Calculated properties

Q: What does DFT (r2SCAN) give for AlFeLa₂O₆ (R3̄)?
A: The average volume per atom is 11.6 A^3/atom.

Q: What does DFT (r2SCAN) give for a (101̄)-oriented surface of Hf₅MgN₆ (C2/m)?
A: The specific surface energy is 1.64 J/m2.

Task: estimate the DFT-PBEsol result for a (211)-oriented surface of Ru₃Ge₇ (Im3̄m).
Answer: specific surface energy 1.38 J/m2

Task: estimate the DFT (r2SCAN) result for Rh₃YP (I4mm).
Answer: magnetic moment per atom 0.00 μB per atom

Task: estimate the DD-r2SCANH with spin-orbit coupling result for orthorhombic CaZrO3 (Pnma).
Answer: calculated bandgap energy 6.66 eV

Task: estimate the r2SCAN's bands fitted to HSE06's (with spin-orbit coupling) result for In₂BaSb₄ (Pnma).
Answer: band-gap energy of the bands employed, from HSE06 with spin-orbit coupling (SOC) 0.47 eV

Task: estimate the r2SCAN+rVV10 result for GaHf₃N (Cmcm).
Answer: crystal density 12.71 g/cm3, decomposition energy (negative if stable) -47 meV/atom, cohesive energy 6.75 eV per atom and N(E_F) 0.47 per eV per atom

Q: What does DFT (r2SCAN) give for the (0001) surface of BaSb2O6 (P-31m)?
A: The specific surface energy is 0.84 J/m2.

Q: What does DFT (r2SCAN) give for Ti2ZnO (Cmcm)?
A: The calculated bandgap energy is 0.00 eV.

Q: What does DFT (r2SCAN) give for SnIn₃O₆ (R3̄) (no spin)?
A: The average volume per atom is 13.5 A^3/atom.

Q: What does DFT-PBEsol give for Sr3Ni7N4 (Immm)?
A: The average volume per atom is 15.4 A^3/atom.

Task: estimate the DFT (r2SCAN) result for a (211)-oriented surface of Ru₄MgSc₃ (Im3̄m).
Answer: specific surface energy 1.81 J/m2

Task: estimate the r2SCAN+rVV10 result for FeMn₃ (Immm).
Answer: highest magnetic moment on any atom 3.25 μ_B, magnetisation μ_0M 0.00 T and magnitude of the spin polarization at the Fermi level 0.00 %

Q: What does DFT (r2SCAN) give for YRhAl (Pnma)?
A: The average volume per atom is 19.1 A^3/atom.

Q: What does r2SCAN+rVV10 give for ruarsite (RuAsS)?
A: The elastic shear modulus is 117 GPa and the elastic modulus is 285 GPa.

Q: What does DFT (r2SCAN) give for a (110)-oriented surface of ordered In₀.₂₅Ga₁.₇₅O₃ (P1̄)?
A: The E_vac − E_VBM is 7.13 eV.

Q: What does r2SCAN with the gap of G0W0 from r2SCAN, with independent particles give for lutetium cobaltite perovskite (Pnma) (gap: G0W0, wavelength: 365, period: 100, width: 30, height: 150)?
A: The thin-film refractive index (n) at λ = 365 nm is 2.43 and the imaginary part of the film's refractive index at 365 nm is 0.88.

Task: estimate the DFT (r2SCAN) result for Nb₂Hf₂C₃ (R3̄m).
Answer: average volume per atom 13.2 A^3/atom

Task: estimate the DFT (r2SCAN) result for MgNi₂O₅ (Cmcm) (remark: the magnetic order is undecided).
Answer: highest magnetic moment on any atom 1.16 μ_B, magnetisation μ_0M 0.39 T, magnitude of the spin polarization at the Fermi level 40 % and lowest energy among non-FM spin configurations, referenced to FM -2 meV per magnetic atom

Task: estimate the r2SCAN+rVV10 result for a (111)-oriented surface of Sc₂SbS (Pnma).
Answer: specific surface energy 1.11 J/m2

Task: estimate the r2SCAN+rVV10 result for stannite Cu2ZnSiTe4 (I-42m).
Answer: B_0 60 GPa

Task: estimate the linear response in r2SCAN result for Mo₇Ti (P4/mmm).
Answer: electron-phonon coupling constant λ 0.28

Q: What does DFT (r2SCAN) give for trirutile zinc antimonate?
A: The elastic shear modulus is 96 GPa and the elastic modulus is 249 GPa.

Q: What does DFT (r2SCAN) give for Ca4RuN4 (P-1)?
A: The crystal density is 3.86 g/cm3, the decomposition energy (negative if stable) is 95 meV/atom and the cohesive energy is 4.53 eV per atom.

Task: estimate the DFT (r2SCAN) result for Nb₂CaO₄ (Pbcm).
Answer: phononic thermal conductivity κ_ph parallel to the crystallographic a axis at room temperature from the BTE at the r2SCAN level 34.40 W/m-K, κ_L along b at room temperature (r2SCAN, phonon BTE) 11.44 W/m-K, c-axis κ_lat at room temperature from first-principles Boltzmann transport (r²SCAN) 32.02 W/m-K, thermal-conductivity-weighted median phonon mean free path at room temperature from r2SCAN BTE calculations 68.6 nm, isotope-pure κ_ph at room temperature, averaged over directions (BTE, r2SCAN) 26.49 W/m-K and four-phonon contribution to the total scattering rate of heat-carrying phonons at room temperature (BTE, r2SCAN) 3.3 %

Q: What does G0W0 from r2SCAN give for Ca₂SnO₄ (calcium orthostannate) (Pbam)?
A: The calculated minimum direct gap minus fundamental gap from G0W0, excluding exciton binding is 0.03 eV.

Q: What does r2SCAN+rVV10 give for InCuCaTe₃ (Cm)?
A: The crystal density is 4.90 g/cm3, the decomposition energy (negative if stable) is 166 meV/atom and the cohesive energy is 3.45 eV per atom.

Task: estimate the DFT (r2SCAN) result for SnLa₂Te (C2/c).
Answer: thermal-conductivity-weighted median phonon mean free path at room temperature from r2SCAN BTE calculations 48.3 nm and r2SCAN four-phonon scattering fraction for heat-carrying modes at room temperature 16.51 %

Task: estimate the PBEsol, from the optical spectrum result for TiNi6Ga (P4/mmm) (wavelength: 555, thickness: 200).
Answer: Drude plasma frequency 3.03 eV

Task: estimate the r2SCAN+rVV10 result for Na2(O2)Br (C2/c).
Answer: elastic shear modulus 9 GPa and elastic modulus 26 GPa

Task: estimate the G0W0 from r2SCAN result for TcMg₃N₄ (Pmn2₁).
Answer: τ_e at 2 eV (G₀W₀) 1.2 fs, λ_IMFP of electrons at an energy of 2 eV (G0W0) 0.207 nm and λ_IMFP of electrons at an energy of 5 eV (G0W0) 0.5 nm

Task: estimate the r2SCAN+U result for Li₂NiMnP₂O₈ (P2₁/m).
Answer: B_0 100 GPa